Computed values

[GGA-PBEsol] BaCuF4 [Cmc21]: maximum atom-resolved spin moment = 0.720 μB
[r²SCAN] In2GaSbAs2 [P3m1], neutral Sb vacancy (next to 3 Ga and 1 In), 36-atom cell: maximum atom-resolved spin moment = 0.071 μB
[GGA-PBEsol] GeO4Sn [#65], neutral V_Ge center, 24-atom cell: maximum atom-resolved spin moment = 0.472 μB
[GGA-PBEsol] Bi2NiO6Sn [#146], neutral V_Bi center (site 2 of 2), 30-atom cell: maximum atom-resolved spin moment = 1.475 μB
[WC] S2Te6Ti3W, isolated sheet (remark: doubtful: the smearing may have much effect on the result): maximum atom-resolved spin moment = 0.000 μB
[GGA-PBE] BaS2 [#15], As_S center, 6.25% As: maximum atom-resolved spin moment = 0.208 μB
[GGA-PBEsol] Cl9Cr2Rb3 [#194]: maximum atom-resolved spin moment = 2.547 μB
[GGA-PBE] O4TiZr [#119], neutral V_Zr center, under +1.6% of biaxial strain in the (001) plane, 30-atom cell (remark: doubtful): maximum atom-resolved spin moment = 1.010 μB
[GGA-PBE] Cd3MgS4 [#160], Cu_Mg center, 1 in 4: maximum atom-resolved spin moment = 0.323 μB
[r²SCAN] Bi4ClO15V4 [#1]: maximum atom-resolved spin moment = 0.687 μB
[GGA-PBE] Suzuki-type Cl8MnNa6: maximum atom-resolved spin moment = 4.604 μB
[r²SCAN] CoMgO2 [#31] (remark: not the ground state): maximum atom-resolved spin moment = 2.451 μB